Computed values

At the HSE06 level, orthorhombic AlAuInSc [Pmmm] shows a Debye temperature (elastic) of 307.6 K.

At the r2SCAN level, tetragonal AuNb₃ [P4/mmm] shows a Debye temperature (elastic) of 274.6 K. Experimentally, AuNb3 (A15, Pm-3n) has a Debye temperature of 280 K (calorimetric).

According to PBEsol, rhombohedral Mg₂GaGe [R3m] has a Debye temperature (elastic) of 196.9 K.

At the PBEsol level, GeTaSi2C3Sn [Cm] shows a Debye temperature (elastic) of 375.0 K.